DFT results

We ran rev-vdW-DF2 on the band of the Si-O stretch of OH bonded to Si (mixed with the motion of the slab's own bonds; the higher in wavenumber of 2 such; one mode per cell) at the reacting site after the step O-HfI3* + H2S → O-HfI2(SH)* + HI (earlier: HfI4 binds at O-H and loses I as HI) on (101) surface of α-cristobalite SiO₂ with 4.9 Q³ silanols/nm² (simulation cell of 1.6 nm²) (remark: such values missed their lab check in r2SCAN+rVV10; the product may have lower forms) and found that its harmonic wavenumber is 957 cm-1.